DFT results

Within a collision-limit estimate on ωB97M(2)//PBE0-D3(BJ), the gas-phase reaction ZrCp(NEtMe)3 → ZrCp(NEtMe)2 + NEtMe (remark: not checked against measurements) is found to have a log10 of an upper bound on the high-pressure rate constant in s⁻¹ (200 °C) of -18.0, a log10 of an upper bound on the high-pressure rate constant in s⁻¹ (300 °C) of -11.3 and a log10 of an upper bound on the high-pressure rate constant in s⁻¹ (400 °C) of -6.6. Within PBEsol (partly with r²SCAN force constants) + T-matrix and Boltzmann transport, a germanium-for-aluminum substitution (Ge(Al)) in AlAs (aluminium arsenide) (charge state +1, free-carrier scattering neglected) (remark: the same calculation in r2SCAN missed its lab check on dopants that give free carriers; the defect's scattering is probably a little low) is found to have a lattice thermal conductivity at 300 K (1e17 defects/cm³) of 70.5 W/(m K), a lattice thermal conductivity at 300 K (1e18 defects/cm³) of 70.1 W/(m K), a lattice thermal conductivity at 300 K (1e19 defects/cm³) of 66.8 W/(m K), a lattice thermal conductivity at 300 K (1e20 defects/cm³) of 48.8 W/(m K) and a lattice thermal conductivity at 300 K (1e21 defects/cm³) of 21.3 W/(m K). rutile TiO₂ with 2 La_Ti and 2 Li_i per 8-f.u. cell (lowest arrangement found, stress-free, space group Ima2, the ideal rutile cell's axes a ≤ b) was studied in DFT (LDA) (remark: the same calculation in r2SCAN+rVV10 missed its lab check; the cell is polar, so this may be a frozen ferroelectric's response; undoped rutile TiO2 comes out much too soft), where its soft-mode frequency along a equals 52 cm-1, its soft-mode frequency along b equals 52 cm-1, its soft-mode frequency along c equals 159 cm-1, its soft-mode share of the ionic permittivity along a equals 0.28, its soft-mode share of the ionic permittivity along b equals 0.28 and its soft-mode share of the ionic permittivity along c equals 0.12. Within rev-vdW-DF2, the reaction Ru(Me-amd)2(CO)2* + O* → Ru(CH3NC(CH2)NCH3)(Me-amd)(CO)2* + OH* on Ru(10-11) (Me-amd: N,N'-dimethylacetamidinate) (remark: this method missed its lab check; the barrier may be too low, as DFT didn't follow the whole path) is found to have an activation barrier from the separately adsorbed reactants of 1.20 eV. Within PBEsol ΔSCF on r²SCAN+rVV10 geometries, a C atom (in C2H5S; bonded to 3 H and C) of the adsorbed product of the step OH* + EtSH → SEt* + H2O on hydroxylated hexagonal La₂O₃(0001) (10.0 OH/nm²) (0.83 nm⁻² coverage) (remark: not checked against measurements; one of several forms of this termination; the surface is metastable, as it has a lower form; the product may have lower forms; a little less sure, as it converged slowly) is found to have a core-level C 1s binding-energy shift (relative to C bonded to 3 H and C in gaseous EtSH) of -1.70 eV. Within r²SCAN+rVV10, hexagonal wurtzite AlN with a cation-site Be fraction of 8.33% and an anion-site O fraction of 8.33% (stress-free, one Al₄₄Be₄N₄₄O₄ SQS, homogeneous ferroelectric reversal along the path through the layered-hexagonal nonpolar reference) (remark: not checked against measurements) is found to have a switching barrier of 220.6 meV per formula unit, an energy of the reversed state relative to the start, with the dopants left in place of -0.7 meV per formula unit and a spontaneous polarization (half the charge switched along c) of 133.8 μC/cm². A carbon-for-oxygen substitution (C(O)) in beta-gallia (charge +1, spin 1/2, on the O site with 3 Ga at a mean 1.87 Å, about Cs symmetry, nucleus: O with 3 Ga at 1.84 to 1.96 Å, 3.2 Å from the atom with the most spin, mean of 2 alike) was studied in PBEsol on HSE06 geometries (remark: this charge is never the stable one), where its isotropic ¹⁷O hyperfine coupling a equals -4.13 MHz, its axial ¹⁷O hyperfine coupling b (A∥ = a + 2b) equals -5.39 MHz, its quadrupole coupling eQVzz/h of ¹⁷O equals 5.23 MHz and its net spin on the atom (in its Voronoi cell) equals 0.032 electrons. Within r²SCAN+rVV10, a free-standing (001) film of 12 cation layers cut from tetragonal (P42/nmc) HfO2 (indexed on a 3.6 × 3.6 × 5.2 Å cell, bare) (remark: the same calculation in HSE06 missed its lab check; the k-mesh can miss a band edge) is found to have an ionisation energy (from the bulk band edge, mean of both faces) of 8.39 eV. Within DD-PBE0 on HSE06 geometries, an interstitial titanium atom (Tiᵢ) in Si (elemental silicon) (charge +1, spin 3/2, about Td symmetry, nucleus: Si with 4 Si at 2.35 to 2.36 Å, 5.95 Å from the atom with the most spin, mean of 12 alike) (remark: the isotropic part lacks core polarization) is found to have an isotropic ²⁹Si hyperfine coupling a of -2.93 MHz and an axial ²⁹Si hyperfine coupling b (A∥ = a + 2b) of -0.21 MHz. The band of the O-H stretch of OH bonded to Si (the lower in wavenumber of 2 such; one mode per cell) at the reacting site after the step O-Hf(C5H5)(NMe2)2* → O-HfH(C5H5)(NMe2)* + MeN=CH2 (earlier: HfCp(NMe2)3 binds at O-H and loses NMe2 as HNMe2) on (101)-oriented alpha-cristobalite SiO₂ with 4.9 Q3 Si-OH surface sites per nm² (simulation cell of 1.6 nm²) was studied in rev-vdW-DF2 (remark: the product may have lower forms), where its mean length of the stretching bonds equals 0.986 Å. stannite-type Cu₂ZnGeTe₄ (cell and coordinates from the r²SCAN meta-GGA) was studied in r²SCAN + Boltzmann transport with a constant relaxation time (remark: this method missed its lab check on Hall coefficients for a constant mean free path; without dispersion, so weakly bound layers or chains may lie too far apart; its Fermi surface is small, so slight doping could change this greatly; it has a gap, or nearly one, in some functional, so may be no metal; a component's sign depends on the scattering that is assumed), where its ordinary weak-field Hall coefficient at 295 K (negative if electron-like) (field along a) equals -578 ×10⁻¹⁰ m³/C, its ordinary weak-field Hall coefficient at 295 K (negative if electron-like) (field along c) equals -853 ×10⁻¹⁰ m³/C and its ordinary weak-field Hall coefficient at 295 K (negative if electron-like) (averaged over directions) equals -670 ×10⁻¹⁰ m³/C. Tricarbonyl(trimethylenemethane)ruthenium adsorbed on a full inhibitor layer of trimethoxy(propyl)silane (bound by Si(nPr)(OMe)3 + H* → SiC5H13O2* + CH4O; 2.0 per nm²), less one molecule per cell, on non-crystalline TiO₂ with 4.1 surface OH groups per square nanometer (supercell area of 1.46 nm²) was studied in transition-state theory on rev-vdW-DF2//r²SCAN+rVV10 (remark: not checked against measurements; one patch of a glass that a learned potential made; with estimated vibrations), where its Arrhenius activation energy of molecular desorption (250 °C) equals 0.56 eV, its log10 of the rate constant of molecular desorption in s⁻¹ (150 °C) equals 10.8, its log10 of the rate constant of molecular desorption in s⁻¹ (250 °C) equals 12.1 and its log10 of the rate constant of molecular desorption in s⁻¹ (350 °C) equals 13.0. A Zn atom (neighbours O at 1.92, 2.12 and 2.13 Å; H at 1.72 Å; nearest metal Zn at 2.97 Å; 1.72 Å from the defect) at an O vacancy holding one H (charge -1; as H on metal; the missing O was bonded to 2 In and 2 Zn; nearest metals In at 1.7 Å, Zn at 1.9 Å, Zn at 2.0 Å, Zn at 2.6 Å and Zn at 3.3 Å) in In-Ga-Zn oxide (amorphous, 1:1:2 metal atomic ratio) was studied in DFT-r2SCAN (remark: such values missed their lab check; a learned potential made the glass; it may ionize in a larger cell; metals trap two of the electrons, and in HSE06 such forms are almost never as stable as charge +1; includes a lasting rearrangement of the glass), where its quadrupole coupling C_Q of ⁶⁷Zn equals -23.4 MHz and its field-gradient asymmetry η equals 0.26. the fcc Rh(111) / B20 CoSi(001) junction (listed from the bottom up, matched at 15:5 surface cells, strained by up to 1.6%, each crystal's close-packed rows turned from the last one's by 3°) was studied in PBEsol + Landauer transport (remark: the same calculation in r2SCAN missed its lab check on sharp joins of pure metals; an idealized interface; sensitive to the cell, as the crystal has few channels; its magnetic state is unsure), where its specific resistance equals 17.2 fΩ m², its mean electron reflection probability (incident from the lower Rh) equals 98.1 %, its mean electron reflection probability (incident from the upper CoSi) equals 42.5 % and its Landauer conductance per area equals 0.04099 ×10¹⁵ S/m². the reaction SiH3Cl* → SiH2Cl* + H* on W(110) was studied in harmonic transition-state theory on r²SCAN+rVV10//rev-vdW-DF2 (remark: the same calculation in rev-vdW-DF2 missed its lab check on barriers; it probably has a faster way to split), where its log10 of the forward rate constant in s⁻¹ (200 °C) equals 12.8, its log10 of the forward rate constant in s⁻¹ (300 °C) equals 12.9, its log10 of the forward rate constant in s⁻¹ (400 °C) equals 12.9, its log10 of the backward rate constant in s⁻¹ (300 °C, per site at unit coverages) equals 9.0 and its log10 of the reaction probability per collision from the gas (300 °C) equals 0.0. the gas-phase reaction [In(OiPr)]2 → 2 In(OiPr) was studied in PBE0-D3(BJ) (remark: not checked against measurements), where its dissociation enthalpy at 298 K equals 148.8 kJ/mol and its reaction entropy at 298 K and 1 bar equals 202 J/(mol K). A surface Al atom (bonded to 3 N, and to Cl of the adsorbate; level with the adsorbate-free surface's top heavy atom) beside intact adsorbed AlMe2Cl on clean (101̄0)-oriented AlN surface (1.08 nm⁻² coverage) was studied in HSE06 ΔSCF on r²SCAN+rVV10 geometries (remark: its lab check passed, but had no case like this; at best metastable, as a reacted form is lower), where its core-level Al 2p3/2 binding-energy shift (relative to the substrate's own line) equals 0.66 eV. Within ωB97M-V//ωB97X-D3(BJ), dissociative electron capture by gaseous LaCl₃(PH₃) to give LaCl₂(PH₃)⁻ and atomic chlorine (remark: not checked against measurements; a ground state's spin is unsure) is found to have a thermochemical threshold energy at 0 K of 4.63 eV. Within B3LYP-D4/C-PCM, the first intermediate in the aqueous cleavage of the Y-O bond of Y(OH)2(H2O)-OSi(OH)3 (a cluster model of a silicate of Y) by H3PO4 (3 further explicit waters, etchant at 1 mol/L, a path on which the metal first binds the new group; at this point: with the bond whole and a new group other than water on the metal) is found to have a Y-O distance (bond to the leaving group) of 2.164 Å. Within B2GP-PLYP-D3(BJ)//ωB97X-D3(BJ), gaseous Nb(NtBu)Cl (name: (tert-butylimido)chloroniobium) (remark: not checked against measurements; a ground state's spin is unsure) is found to have an adiabatic electron affinity of 1.31 eV and an anion vertical detachment energy of 1.66 eV. Within harmonic transition-state theory on r²SCAN+rVV10//rev-vdW-DF2, cleavage of PtCl(CO)₂* into PtCl(CO)* and CO* on PtSi(011) terminated by Si (axis convention b < a < c) (remark: the same calculation in rev-vdW-DF2 missed its lab check on barriers; a bond is so stretched that an adsorbate may be little more than its pieces; the barrier may be too low, as DFT didn't follow the whole path) is found to have a log10 of the forward rate constant in s⁻¹ (200 °C) of 7.7, a log10 of the forward rate constant in s⁻¹ (300 °C) of 8.7 and a log10 of the forward rate constant in s⁻¹ (400 °C) of 9.4. Within HSE06 on r²SCAN geometries, an O atom (bonded to 2 In and 2 Ga at 1.89 to 2.39 Å) in low-density a-InGaZnO₄ (ρ = 5.53 g/cm³) (sample 5, generated by quenching, no defect introduced) (remark: such values missed their lab check; a learned potential made the glass) is found to have a quadrupole coupling C_Q of ¹⁷O of 3.34 MHz. Within transition-state theory with Eckart tunneling on r²SCAN-D4//ωB97X-D3(BJ), the gas-phase reaction between Al(CH₃)₂Cl and atomic Cl yielding Al(CH₂)(CH₃)Cl and HCl by abstraction (remark: in ωB97M-V at 300 °C it's limited by collisions, so only an upper bound; overstated, as the saddle lies below the reactants; the pair may be trapped as a complex) is found to have a log10 of the rate constant in cm³ molecule⁻¹ s⁻¹ (100 °C, high-pressure limit) of -9.4, a log10 of the rate constant in cm³ molecule⁻¹ s⁻¹ (200 °C, high-pressure limit) of -9.3, a log10 of the rate constant in cm³ molecule⁻¹ s⁻¹ (300 °C, high-pressure limit) of -9.3 and a log10 of the rate constant in cm³ molecule⁻¹ s⁻¹ (400 °C, high-pressure limit) of -9.2. Within transition-state theory on HSE06-D3(BJ)//r²SCAN+rVV10, the reaction As (adatom) + Sb (top layer) → As (top layer) + Sb (adatom) (an adatom's exchange into the top layer) on clean GaSb (110) (surface supercell of 1.58 nm²) (remark: not checked against measurements; a lower path may exist) is found to have a log10 of the rate constant of crossing the barrier in s⁻¹ (400 °C) of 6.9, a log10 of the rate constant of crossing the barrier in s⁻¹ (550 °C) of 7.9 and a log10 of the rate constant of crossing the barrier in s⁻¹ (700 °C) of 8.5. Within DFT (LDA), a rutile cell of 8 TiO₂ formula units in which 3 Ga and 3 Ta occupy Ti sites (single SQS, zero stress, space group Imm2, ideal rutile axes with a ≤ b) (remark: not checked against measurements) is found to have a lattice constant a of 4.601 Å, a lattice constant b of 4.601 Å, a lattice constant c of 2.983 Å, a volume per formula unit of 31.57 Å³ and a largest deviation of a cell angle from 90° of 0.5 degrees. thermal ALD of RuSi on Ru/Si-terminated CsCl-type RuSi(110) from Ru(Me-amd)2(CO)2, then SiHCl3, then H2 (doses: 10 Pa for 2 s then 100 Pa for 10 s then 100 Pa for 10 s, with 5 s purges, Me-amd: N,N'-dimethylacetamidinate) was studied in a mean-field microkinetic model on optB88-vdW//rev-vdW-DF2 (worse than guessing on published processes) (remark: this model missed its lab check; growth from the precursor alone may be false; the model has no sink for the precursor's carbon, so any that stays limits growth; some by-products' volatility is assumed; saturation is unsure, as dense layers rebuild the surface; no growth of RuSi, with solid Si3N4 favoured; that may be false, as this functional puts deposition too far uphill; the cycles swing, perhaps falsely, and their mean is taken), where its net Ru growth per cycle (200 °C) equals 0.12 atoms/nm² and its net Si growth per cycle (200 °C) equals 0.18 atoms/nm². Within ωB97M-V//ωB97X-D3(BJ), the gas-phase dissociation Rh(C4H6)⁺ → Rh⁺ + 1,3-C4H6 (ligand: butadiene) (remark: not checked against measurements; unsure, as CCSD(T) disagrees; an atom's spin-orbit lowering may be too small) is found to have a dissociation energy at 0 K of 2.98 eV. Within r²SCAN with spin–orbit coupling + Boltzmann transport with a constant mean free path, La₃V₂N₆ [I4/mmm, #139] (cell and coordinates from the r²SCAN meta-GGA) (remark: the same calculation in r2SCAN missed its lab check; so anisotropic that a polycrystal's value can lie far from the mean) is found to have an ordinary weak-field Hall coefficient at 295 K (negative if electron-like) (field along a) of -20.4 ×10⁻¹⁰ m³/C, an ordinary weak-field Hall coefficient at 295 K (negative if electron-like) (field along c) of -6.25 ×10⁻¹⁰ m³/C and an ordinary weak-field Hall coefficient at 295 K (negative if electron-like) (averaged over directions) of -15.7 ×10⁻¹⁰ m³/C. Within DFT-r2SCAN, an O vacancy holding one H in amorphous In-Ga-Zn oxide (In:Ga:Zn = 2:1:2) (remark: a learned potential made the glass; not checked against measurements; the RPA puts such levels lower in energy; leaves out sites that trap nothing; some of its traps are shallow in r2SCAN, and may ionise in a larger cell) is found to have a standard deviation over sites of the transition level (+1/-1) of 0.17 eV and a standard deviation over sites of the transition level (+1/-1, after any downhill hop at each charge) of 0.23 eV. Within rev-vdW-DF2 with spin-orbit coupling, single-layer GaSe capped with an antiparallel ZrSe₂ monolayer in the AbbA CbA arrangement (registry given bottom first, anions in caps, strained to a shared lattice constant a) (remark: not checked against measurements) is found to have a valence band maximum relative to the vacuum above (at Γ) of -5.633 eV, a share of the valence band maximum on layer 1 from the bottom of 1 %, a share of the valence band maximum on layer 2 from the bottom of 99 %, a conduction band minimum relative to the vacuum above (at M) of -5.362 eV, a share of the conduction band minimum on layer 1 from the bottom of 2 % and a share of the conduction band minimum on layer 2 from the bottom of 98 %. Nitrogen atoms randomly occupying carbon lattice sites in TiC (titanium(IV) carbide) [Fm3̄m, #225] (concentration 12% on the carbon sublattice, 5.8 per 100 sites overall) was studied in DFT-PBEsol, where its density equals 5.07 g/cm³ and its volume change from the perfect crystal with as many sites (uncertain by 0.5 points or more) equals -0.7 %. Within DFT-r2SCAN, an H atom (neighbours Zn at 1.74 Å (which has 3 O), Zn at 1.85 Å (4 O), In at 2.04 Å (4 O); nearest O at 2.58 and 2.65 Å) at an O vacancy holding one H (charge 0; as H on metal; the missing O was bonded to 1 In and 2 Zn; nearest metals Zn at 1.8 Å, Zn at 2.0 Å, In at 2.1 Å, In at 3.2 Å and Zn at 3.3 Å) in amorphous indium zinc oxide with an atomic In:Zn ratio of 1:2 (remark: not checked against measurements; a learned potential made the glass; it may ionize in a larger cell; this form is never the stable one in HSE06) is found to have an isotropic ¹H hyperfine coupling of 16.2 MHz, a principal ¹H hyperfine value (smallest in size) of 15.1 MHz, a principal ¹H hyperfine value (middle in size) of 15.5 MHz and a principal ¹H hyperfine value (largest in size) of 18.2 MHz.